Simulation summary

Crystal  Symmetry  Functional  Solar absorptance at zero transmittance [%]  T_lum (film thickness 10 nm) [%]  Spectral width of the indefinite-permittivity range [eV]  Absorptive part ε_2 of the interband dielectric function averaged from 800 to 2500 nm
SrGaAs  Pnma  r²SCAN+rVV10  59  28  0.00  8.6